{"formula": "Co2MgP2", "sg": "I4/mmm, No. 139", "xc": "HSE", "lowest optical phonon at the zone centre (negative if imaginary) [cm⁻¹]": 182.4}
{"formula": "HfNTi2", "sg": "Cmmm, No. 65", "xc": "MS2", "density of states within about 0.2 eV of the Fermi level [states/eV per atom]": 0.412, "mean Fermi velocity [10⁵ m/s]": 3.725}
{"formula": "CdY", "sg": "R-3m, No. 166", "xc": "GGA-PBEsol", "elastic Debye temperature [K]": 241.7}
{"formula": "Al2Ga2In3N7", "sg": "I-4m2, No. 119", "xc": "HSE", "lowest optical phonon at the zone centre (negative if imaginary) [cm⁻¹]": 75.81}
{"formula": "Ga2Te3", "sg": "I4_1md, No. 109", "case": "-0.75% (001) biaxial strain", "xc": "GGA-PBEsol", "volume [Å³/atom]": 34.0}
{"formula": "CdCsCuS2", "sg": "Cmme, No. 67", "case": "lattice fixed to that of CsCuCdSe2", "xc": "PBE0", "calculated smallest direct gap [eV]": 3.836}
{"formula": "CMo2Si2Sr", "sg": "P4/mmm, No. 123", "xc": "MACE-MPA-0 (machine-learned potential)", "bulk modulus [GPa]": 136}
{"formula": "HgMg3S4", "sg": "P-43m, No. 215", "case": "3 GPa", "xc": "r²SCAN", "remark": "without LO-TO splitting", "highest zone-center phonon [cm-1]": 377}
{"formula": "BaTiAs2", "sg": "P63/mmc", "case": "+3.6% biaxial strain in the (0001) plane, other dimensions held", "xc": "MS2", "density of states within about 0.2 eV of the Fermi level [states/eV per atom]": 0.260}
{"formula": "AuCu4Zr", "sg": "F-43m, No. 216", "case": "+1.6% (111) biaxial strain", "xc": "r2SCAN+SOC", "volume [Å³/atom]": 14.0}
{"formula": "Br6GaGeRb", "sg": "P312, No. 149", "xc": "GGA-PBEsol", "remark": "doubtful: two programs disagree under PBEsol", "hole mass (harmonic mean over directions) [m_e]": 3.832}
{"formula": "NiPd2Ta", "sg": "P4/mmm, No. 123", "xc": "r²SCAN", "volume [Å³/atom]": 14.3}
{"formula": "BiGaIn3P3", "sg": "Pmm2, No. 25", "xc": "LDA", "calculated band gap [eV]": 0.00}
{"formula": "C4Ge3Ti", "sg": "R3m, No. 160", "xc": "HSEsol", "calculated smallest direct gap [eV]": 2.497}
{"formula": "Cu2HgSe3SnTe", "sg": "Cm, No. 8", "xc": "r²SCAN", "shortest distance from Se to its first shell of neighbours [Å]": 2.410, "longest distance from Se to its first shell of neighbours [Å]": 2.708}
{"formula": "AgAlS4Si", "sg": "I-4, No. 82", "case": "+1% (001) biaxial strain", "xc": "MACE-MPA-0 (machine-learned potential)", "energy relative to the unstrained cell [meV/atom]": 0.545, "mean in-plane stress, positive in tension [GPa]": 0.388}